{"formula": "HfTa6Mo5", "sg": "Immm", "xc": "r²SCAN with the coupling to phonons", "r2SCAN Sommerfeld coefficient [mJ/(mol K²)]": 31.24}
{"formula": "GaAuSm", "sg": "Pnma, no. 62", "xc": "r²SCAN with the coupling to phonons", "r2SCAN Sommerfeld coefficient [mJ/(mol K²)]": 5.24}